Calculations on RhPt6Au [P4/mmm] with PBEsol+DMFT yield a largest long-lived d-shell local moment in the paramagnetic state of 0.386 μ_B and a largest instantaneous d-shell moment m_inst of 1.314 μ_B.
Calculations on the (010) face of ordered W0.2Mo0.8Ge2 [Fmmm] (8.2 Å film) with DFT (PBEsol) yield a workfunction of 4.43 eV.